Computed values

[r2SCAN ΔSCF on r2SCAN+rVV10 geometries] O-precovered Ru(0001) (0.25 ML, hcp sites, 2×2), surface Ru atom (bonded to 9 Ru, and to Cl and Si of the adsorbate; 1.2 Å below the adsorbate-free surface's top heavy atom) beside reacted SiH3Cl (split into ClHSi (on O and Ru) and 2 × H (on Ru)), adsorbed at an areal density of 0.99/nm² (remark: its lab check passed, but had no case like this; other products may be lower): Ru 3d5/2 binding energy (referenced to the Fermi level, calibrated to one measured line) = 279.71 eV, Ru 3d5/2 core-level shift with respect to the substrate line = -0.29 eV, Ru 3d5/2 XPS shift due to initial-state effects, measured from the substrate's own peak = -0.25 eV, final-state contribution to the Ru 3d5/2 core-level shift relative to the substrate peak = -0.04 eV